First-principles data

| compound | symmetry | system | functional | result |
|---|---|---|---|---|
| rhombohedral Ni2AlGeSi2 | #160 | - | r2SCAN | heat of formation -0.40 eV per atom |
| EuHfO3 | Pm-3m | - | r2SCAN | maximum local magnetic moment 6.88 μ_B; net magnetization 1.17 T; energy of the lowest non-ferromagnetic order relative to the ferromagnetic state 3 meV per magnetic atom |
| monoclinic YPaO4 | #12 | - | r2SCAN | net magnetization 0.00 μB/atom |
| rhombohedral Ce2RuIr3 | #166 | spin-unpolarized | r2SCAN | calculated band gap 0.00 eV |